[DFT (r2SCAN)] Ta5Au (space group Cmmm), neutral Ta vacancy: energy of a vacancy of the least electronegative element = 1.95 eV, change of the net moment by a vacancy = 0.00 μB
[DFT (r2SCAN)] Cr2B (space group I4/mcm), neutral Cr vacancy: energy of a vacancy of the least electronegative element = 2.96 eV, change of the net moment by a vacancy = 0.00 μB